| Formula | Space group | Case | Functional | Remark | Result |
|---|---|---|---|---|---|
| 4H-silicon carbide | P63mc, #186 | substitutional Mg impurity at the Si site next to a H interstitial defect, on the quasi-cubic site of Si, net spin 1 μB at charge 0 and 0 μB at charge -1 | HISS | such values missed their lab check | spectral width of the emission at T = 0 K (e⁻ capture, initial q = 0) 0.45 eV |
| zinc-blende GaAs | F-43m | S on As's site next to interstitial H, net spin 0 μB at charge +2 and 1 μB at charge +1, in a metastable form at charge +1 | HSE06 | one charge is never the lowest (negative U); the pair isn't bound at some charges; such values missed their lab check | photoluminescence linewidth at 0 K for recombination of a valence-band hole with the defect in charge state +1 0.20 eV |
| C-type yttrium oxide | - | substitutional Zn impurity at the Y site, on the Y site with 6 O neighbours at a mean 2.28 Å, net spin 0 μB at charge -1 and 1 μB at charge -2 | HSE06 | it has rearranged away from the named sites; one charge is never the lowest (negative U); one vibration describes it poorly; the host also self-traps holes; such values missed their lab check | photoluminescence linewidth at 0 K for recombination of a valence-band hole with the defect in charge state -2 0.52 eV |
| diamond cubic silicon | - | S on a lattice site next to S on a lattice site, net spin 1 μB at charge +1 and 0 μB at charge 0 | HSE06 | depends on the cell's size; such values missed their lab check | spectral width of the emission at T = 0 K (e⁻ capture, initial q = +1) 0.04 eV; photoluminescence linewidth at 0 K for recombination of a valence-band hole with the defect in charge state 0 0.04 eV |
| monoclinic gallium oxide | - | substitutional P impurity at the O site, on the O site with 3 Ga neighbours at a mean 1.91 Å, net spin 1 μB at charge +2 and 0 μB at charge +1, in a metastable form at charge +1 | HISS | one charge is never the lowest (negative U); the host also self-traps holes; such values missed their lab check | photoluminescence linewidth at 0 K for recombination of a valence-band hole with the defect in charge state +1 0.53 eV |
| β-silicon nitride | - | substitutional C impurity at the Si site next to a N vacancy, on the N site with 3 Si neighbours at a mean 1.73 Å, net spin 1 μB at charge 0 and 0 μB at charge -1, in a metastable form at charge -1 | HISS | such values missed their lab check | photoluminescence linewidth at 0 K for recombination of a valence-band hole with the defect in charge state -1 0.78 eV |
| cubic carbon | Fd-3m, #227 | Re on a lattice site, net spin 2 μB at charge +1 and 1 μB at charge 0 | r2SCAN | such values missed their lab check | spectral width of the emission at T = 0 K (e⁻ capture, initial q = +1) 0.14 eV; photoluminescence linewidth at 0 K for recombination of a valence-band hole with the defect in charge state 0 0.14 eV |
| m-hafnium oxide | - | O vacancy next to a H interstitial defect, on the O site with 3 Hf neighbours at a mean 2.08 Å, net spin 1 μB at charge +2 and 0 μB at charge +1, in a metastable form at charge +1 | HSE06 | one charge is never the lowest (negative U); the pair isn't bound at some charges; the host also self-traps holes; such values missed their lab check | photoluminescence linewidth at 0 K for recombination of a valence-band hole with the defect in charge state +1 0.49 eV |
| rutile titanium dioxide | - | substitutional Co impurity at the Ti site, net spin 4 μB at charge -1 and 3 μB at charge -2 | r2SCAN | the spin is unsure; a lower electronic state was found; depends on the cell's size; such values missed their lab check | spectral width of the emission at T = 0 K (e⁻ capture, initial q = -1) 0.47 eV |
| sapphire (alumina) | - | substitutional Co impurity at the Al site, net spin 1 μB at charge +1 and 0 μB at charge 0 | HSE06 | such values missed their lab check | spectral width of the emission at T = 0 K (e⁻ capture, initial q = +1) 0.70 eV |
| wurtzite aluminum nitride | - | substitutional As impurity at the N site, net spin 1 μB at charge +1 and 0 μB at charge 0 | r2SCAN | such values missed their lab check | spectral width of the emission at T = 0 K (e⁻ capture, initial q = +1) 0.53 eV |
| monoclinic zirconia | - | substitutional As impurity at the O site, on the O site with 4 Zr neighbours at a mean 2.21 Å, net spin 1 μB at charge +4 and 0 μB at charge +3 | DD-r2SCAN | it has rearranged away from the named sites; one charge is never the lowest (negative U); the host also self-traps holes; such values missed their lab check | photoluminescence linewidth at 0 K for recombination of a valence-band hole with the defect in charge state +3 0.49 eV |
| alpha-quartz silica | - | substitutional B impurity at the Si site next to a Cu interstitial defect, net spin 1 μB at charge -1 and 0 μB at charge -2, in a metastable form at charge -1 | DD-r2SCAN | it has rearranged away from the named sites; one charge is never the lowest (negative U); such values missed their lab check | spectral width of the emission at T = 0 K (e⁻ capture, initial q = -1) 0.54 eV; photoluminescence linewidth at 0 K for recombination of a valence-band hole with the defect in charge state -2 0.54 eV |
| bixbyite In2O3 | Ia-3 | Sn on In's site next to a vacancy of In, on the In site with 6 O neighbours at a mean 2.18 Å and the In site with 6 O neighbours at a mean 2.19 Å, net spin 1 μB at charge -1 and 0 μB at charge -2, in a metastable form at charge -2 | HSE06 | one charge is never the lowest (negative U); the host also self-traps holes; such values missed their lab check | photoluminescence linewidth at 0 K for recombination of a valence-band hole with the defect in charge state -2 0.37 eV |
| rock salt magnesium oxide | - | substitutional Os impurity at the Mg site, net spin 1 μB at charge +1 and 0 μB at charge 0 | r2SCAN | such values missed their lab check | spectral width of the emission at T = 0 K (e⁻ capture, initial q = +1) 0.72 eV |
| zircon-type ZrSiO4 | - | substitutional La impurity at the Zr site, net spin 1 μB at charge 0 and 0 μB at charge -1 | HISS | such values missed their lab check | spectral width of the emission at T = 0 K (e⁻ capture, initial q = 0) 0.68 eV |